According to transition-state theory on rev-vdW-DF2//r2SCAN+rVV10, tetrakis(dimethylamido)hafnium adsorbed on a full inhibitor layer of octylphosphonic acid (bound by OctPO3H2 → PC8H18O3* + ½ H2; 5.4 per nm²) on clean copper (111) surface (lateral cell area 1.48 nm², under 10 Pa of gas) (remark: not checked against measurements; with estimated vibrations) has a log10 of the equilibrium fractional coverage by the intact molecule at 250 °C, ignoring reactions of -11.6.
According to optB88-vdW//r2SCAN+rVV10, the reaction Mo(C6H6)2 → C12H11Mo* + H* (by C-H scission, and then H2O leaves to the gas, taking the surface's OH with it) on amorphous MoO3 slab with a surface OH density of 4.1 per nm², modeling the native oxide on molybdenum (cell footprint 1.46 nm²) (remark: r2SCAN+rVV10 missed its lab check on barriers; a higher saddle may lie on the way; a lower path may exist; a structure isn't fully relaxed; its electronic state is in doubt; one patch of a glass that a learned potential made; other bonds change too; the path was followed in a higher electronic state) has a reaction barrier from the adsorbed state of 1.10 eV and a ΔE‡ relative to the separated reactants of -1.40 eV.
At the r2SCAN+rVV10 level, the reaction [C6H6O3P]* + Ru(tmm)(CO)3 → [C6H6O3P]Ru(tmm)(CO)2* + CO (Ru(tmm)(CO)3 = tricarbonyl(trimethylenemethane)ruthenium) at a full inhibitor layer of phenylphosphonic acid (bound by PhPO3H2 → PC6H6O3* + ½ H2; 4.5 per nm²), less one molecule per cell, on clean TiN(100) (cell footprint 1.78 nm²) shows an interatomic distance between the reacting ruthenium and oxygen atoms at the transition state of 2.61 angstrom and an interatomic distance between the reacting ruthenium and carbon atoms at the transition state of 2.66 angstrom.
At the transition-state theory on r2SCAN+rVV10 level, the reaction Ru(EtCp)2 → C14H17Ru* + H* (by C-H scission; Ru(EtCp)2 = bis(ethylcyclopentadienyl)ruthenium) at a full inhibitor layer of chlorotrimethylsilane (bound by SiMe3Cl → SiC3H8Cl* + ½ H2; 2.5 per nm²), less one molecule per cell, on clean ruthenium (0001) surface (lateral cell area 1.57 nm², under 10 Pa of gas) (remark: not checked against measurements; assumes that the H is carried off; the inhibitors move aside, over an unknown barrier; with estimated vibrations) shows a log10 of the net rate per site in s⁻¹ at 150 °C, ignoring competing reactions of 3.9, a log10 of the net rate per site in s⁻¹ at 250 °C, ignoring competing reactions of 3.0 and a log10 of the net rate per site in s⁻¹ at 350 °C, ignoring competing reactions of 2.3.
At the r2SCAN+rVV10 level, the reaction C8H17S* + H* → OctSH at a full inhibitor layer of 1-octanethiol (bound by OctSH + OH* → C8H17S* + H2O; 4.2 per nm²) on amorphous HfO2 film surface with an areal OH density of 6.7/nm² (cell footprint 1.19 nm²) (remark: this method missed its lab check on layers' densities and losses; one patch of a glass that a learned potential made) shows a ΔE‡ of 0.60 eV, a reaction energy to the adsorbed products of -0.26 eV, a reaction energy to the separated products of 1.24 eV and an energy of desorption of the volatile product of 1.49 eV.
According to r2SCAN+rVV10, the reaction O-H* + Hf(MeCp)2Me(OMe) → O-Hf(MeCp)2(OMe)* + CH4 (Hf(MeCp)2Me(OMe) = methoxo(methyl)bis(methylcyclopentadienyl)hafnium) on (101)-oriented α-cristobalite SiO2 with single ≡Si–OH groups at a surface concentration of 4.9 nm⁻² (cell footprint 1.63 nm²) has a qB(reacting O, TS) from Bader charge analysis of -1.50 e, a qB(reacting H, TS) from Bader charge analysis of 0.53 e, a qB(reacting Hf, TS) from Bader charge analysis of 2.31 e and a qB(reacting C, TS) from Bader charge analysis of -0.48 e.
According to transition-state theory on r2SCAN+rVV10, the reaction [C6H6N]* + MoCp2H2 → H* + [C6H6N]MoH(C5H5)2* (MoCp2H2 = bis(cyclopentadienyl)dihydridomolybdenum) at a full inhibitor layer of aniline (bound by aniline → C6H6N* + ½ H2; 2.7 per nm²) on clean tungsten (110) surface (lateral cell area 1.48 nm², under 10 Pa of gas) (remark: not checked against measurements; from a constrained structure, not a true saddle; the product can fall back, so it assumes a further step that takes 1 s; the true top may be higher; with estimated vibrations) has a log10 of the net rate per site in s⁻¹ at 150 °C, ignoring competing reactions of -9.7, a log10 of the net rate per site in s⁻¹ at 250 °C, ignoring competing reactions of -8.8 and a log10 of the net rate per site in s⁻¹ at 350 °C, ignoring competing reactions of -9.6.
At the optB88-vdW//r2SCAN+rVV10 level, tricarbonyl(trimethylenemethane)ruthenium adsorbed on a full inhibitor layer of (dimethylamino)trimethylsilane (bound by SiMe3(NMe2) → SiC4H12N* + CH3*; 1.1 per nm²) on bare WC(0001), ending in W (0.88 nm² cell) (remark: not checked against measurements) shows a molecular adsorption energy, E(surface + molecule) − E(surface) − E(molecule) of -3.14 eV.